Calculated properties

Compound  Space group  Case  Method  Remark  Result
indium gallium sulfide (InGaS3)  Cc, #9  (201) surface plane  r2SCAN+rVV10  -  specific surface energy 0.54 J/m^2
Ba2NiC2  P-3m1  -  r2SCAN  -  largest site-resolved magnetic moment 0.15 μ_B; μ_0M_s 0.12 T; magnitude of the spin polarisation P at the Fermi energy 15 %
SbSe2  C2/m, #12  -  r2SCAN+rVV10  -  E_form -0.23 eV/atom
Al4Mn8B8PoO24S  P-42m, #111  -  r2SCAN+U  -  B0 142 GPa
Ti2V5Ga  Fm-3m  -  r2SCAN  -  calculated density 5.88 g cm⁻³; formation energy ΔEcp relative to the most competing phases 71 meV atom⁻¹; atomization energy per atom 4.55 eV/atom; electronic DOS g(EF) 0.75 per eV per atom
YGeO3  P2_1/c, #14  -  r2SCAN  -  E_form -2.79 eV/atom
potassium calcium scandium telluride (K2CaSc2Te5)  R3m, #160  -  r2SCAN  the crystal is unstable  energy change ΔE on separating out solid tellurium 2.50 eV per Te atom
lanthanum manganese iridium nitride (La2MnIrN4)  Pnma, #62  -  r2SCAN  -  mean atomic volume 14.4 Å³/atom